{"compound": "Nb6MoMn", "space_group": "I4/mmm", "system": "(100) surface, ending in Nb6MoMn over Nb6MoMn", "method": "r2SCAN", "displacement of surface niobium atoms away from the middle of the slab [Å]": -0.04, "displacement of surface molybdenum atoms away from the middle of the slab [Å]": -0.19, "displacement of surface manganese atoms away from the middle of the slab [Å]": -0.06}
{"compound": "Ti3CN2", "space_group": "Immm", "system": "(001) surface plane, TiN-terminated, with TiC beneath", "method": "r2SCAN", "displacement of surface titanium atoms away from the middle of the slab [Å]": -0.12, "displacement of surface nitrogen atoms away from the middle of the slab [Å]": -0.06}
{"compound": "bismuth disulfide", "space_group": "C2/m", "system": "(010) surface plane, BiS2-terminated, with BiS2 beneath", "method": "r2SCAN+rVV10", "displacement of surface bismuth atoms away from the middle of the slab [Å]": -0.25}
{"compound": "Sc2Nb3Si4", "space_group": "Pnma", "system": "(100) surface, ending in half a plane of Sc over Si", "method": "r2SCAN", "displacement of surface scandium atoms away from the middle of the slab [Å]": -0.26}
{"compound": "YNiGa4", "space_group": "Cmcm", "system": "(112) surface, ending in Ga over Ni", "method": "r2SCAN", "displacement of surface gallium atoms away from the middle of the slab [Å]": -0.09}
{"compound": "AgBSe2", "space_group": "C2/c", "system": "(010) surface plane, terminated by 2 Se, with Ag beneath", "method": "r2SCAN+rVV10", "displacement of surface selenium atoms away from the middle of the slab [Å]": 0.07}
{"compound": "CaZrTeO6", "space_group": "P-31c", "system": "(11-24) surface plane, O-terminated, with O and CaZrTeO2 beneath", "method": "r2SCAN", "displacement of surface oxygen atoms away from the middle of the slab [Å]": 0.22}
{"compound": "BaMgTe2O7", "space_group": "Ama2", "system": "(010) surface plane, Ba-terminated, with 2 O beneath", "method": "r2SCAN", "displacement of surface barium atoms away from the middle of the slab [Å]": -0.50}